{"formula": "interstitial O atom in the vicinity of the a-Al2O3/a-InGaZnO4 interface", "case": "1.5 Å from interface 1 in a-InGaZnO4, bonded to 1 O for q = +2 and to 1 Al + 1 Ga for q = -2", "xc": "TASK", "remark": "one site in one model; a metastable level in HSE06; includes a wider rearrangement of the stack; not converged with the cell's size; its depth differs with its charge; the same calculation in HSE06 missed its lab check", "0/-1 CTL referenced to the VBM of amorphous InGaZnO4 [eV]": 1.21}
{"formula": "pristine α-Al2O3(0001)", "case": "C atom (bonded to H and 2 C; C-C 1.39 to 1.40 Å) of intact adsorbed ZrCp(NMe2)3, coverage 0.73 × 10¹⁴ cm⁻²", "xc": "HSE06 ΔSCF on r2SCAN+rVV10 geometries", "remark": "not checked against measurements; partly dissociated, with a bond stretched by over 18%; at best metastable, as a reacted form is lower", "core-level C 1s binding-energy shift (relative to C bonded to H, 2 C and Zr in gaseous ZrCp(NMe2)3) [eV]": -0.71}
{"formula": "a-InGaZnO4 (cooling rate 270 K/ps)", "case": "O atom (bonded to 3 In and 1 Ga; 3.48 Å from the defect) at an O vacancy (charge +2; the missing O was bonded to 2 In and 1 Ga; nearest metals In at 2.6 Å, In at 2.6 Å, Zn at 2.8 Å, In at 2.9 Å and Ga at 3.1 Å)", "xc": "DFT (r2SCAN)", "remark": "such values missed their lab check; a learned potential made the glass", "oxygen-17 quadrupolar coupling C_Q [MHz]": -1.12, "electric field gradient asymmetry parameter": 0.84}
{"formula": "Rh2Si", "sg": "Pnma", "case": "C at an interstitial site", "xc": "PBEsol + defect scattering theory", "remark": "not checked against measurements", "Δρ0,avg/c in the dilute limit [μΩ cm per at.%]": 57.2}
{"formula": "Si-doped monoclinic (P21/c) ZrO2 with 12.5% of the cation sites substituted, the dopants filling adjacent cation planes in turn, normal to the polar phase's c axis", "case": "fully relaxed Zr28Si4O64 supercell", "xc": "hybrid DFT (HSE06)", "remark": "not checked against measurements; the monoclinic phase is strongly distorted", "calculated band-gap energy (counting any defect levels) [eV]": 5.32}
{"formula": "interstitial O at the 180° domain wall on (010) in polar orthorhombic (Pca21) Hf0.5Zr0.5O2", "case": "tetragonal pattern unchanged across the wall, polar layers unshifted, cations ordered in alternating planes ⊥ c, charge q = -2, defect position (0, 0, 0.5) in nonpolar parent-cell coordinates, wall area 53 Å²/defect", "xc": "HSE06 on r2SCAN+rVV10 geometries", "remark": "not checked against measurements; the defect partly reverses its neighbours; the defect changes its form as the wall passes; a layer can be half reversed, so the wall's places are only nominal; the extra O can hold its layer partly reversed; the wall slides freely from some places; the wall is held partway through a step, so it depends on the defects' spacing; uncorrected for its images' field, which can attract the wall", "defect–domain-wall binding energy (positive = attractive) [eV]": 0.165}
{"formula": "glassy AlF3", "case": "reaction Al(NMe2)3* → Al vacancy + Al(NMe2)3(g) at a top Al atom (originally bonded to 5 F), lateral cell area of 1.39 nm²", "xc": "RPBE//r2SCAN+rVV10", "remark": "not checked against measurements; one site of one small amorphous model", "energy change on desorption of the etch product [eV]": 1.44}
{"formula": "a-SiO2 (4.1 OH/nm²)", "case": "tetrakis(dimethylamido)molybdenum adsorbed, supercell area 1.45 nm², p_gas = 10 Pa", "xc": "transition-state theory on ωB97M-V//r2SCAN+rVV10", "remark": "not checked against measurements; one patch of a glass that a learned potential made; the slab has a lower form", "log10 of the equilibrium fractional coverage by the intact molecule at 250 °C, ignoring reactions": -3.7}
{"formula": "short-circuited SrRuO3/BaTiO3/SrRuO3 (001) capacitor with a tetragonal P4mm film and RuO2-terminated electrodes", "case": "17 cation planes thick, ending in BaO, cubic perovskite SrRuO3 strained to fit the film, abrupt single-domain model, with Ca in place of all the outermost cations at its top interface", "xc": "LDA on r2SCAN+rVV10 geometries", "remark": "not checked against measurements", "net energy change on reversing the polarization from down to up [J/m^2]": 0.00}
{"formula": "bimolecular gas-phase exchange SiCl(CH3)3 + Zn(C2H5)2 → Si(CH2CH3)(CH3)3 + Zn(C2H5)Cl", "xc": "transition-state theory with Eckart tunneling on PW6B95-D3(BJ)//ωB97X-D3(BJ)", "remark": "not checked against measurements", "log10 of the bimolecular rate constant in cm³/(molecule·s) at 100 °C (high-pressure limit)": -33.2, "log10 of the bimolecular rate constant in cm³/(molecule·s) at 200 °C (high-pressure limit)": -29.6, "log10 of the bimolecular rate constant in cm³/(molecule·s) at 300 °C (high-pressure limit)": -27.2, "log10 of the bimolecular rate constant in cm³/(molecule·s) at 400 °C (high-pressure limit)": -25.5}
{"formula": "dissociation of SiHCl3* into SiCl3* and H* on the Si-terminated TiSi(210) surface (lattice parameters b < c < a)", "xc": "rev-vdW-DF2", "remark": "not checked against measurements", "ΔEr (each adsorbed species calculated separately) [eV]": -0.38}
{"formula": "In in place of one Al atom in the top plane of the Al-terminated Al3Ta(110) surface", "xc": "rev-vdW-DF2", "remark": "this method missed its lab check on pure metals", "substitution energy of In for Al (In referenced to gas-phase InH3 minus 3/2 H2, Al to solid Al) [eV]": -1.95, "energy of the impurity at this site relative to the same kind of site 5.3 Å deep (negative means more stable here) [eV]": -0.92}